Ir5Rh4 (I4/mmm), (100) surface, 16.1 Å film | HISS | density of states within about 0.2 eV of the Fermi energy 0.755 states/eV per atom
SnGe2 (I41/amd) | LDA | density of states within about 0.2 eV of the Fermi energy 0.092 states/eV per atom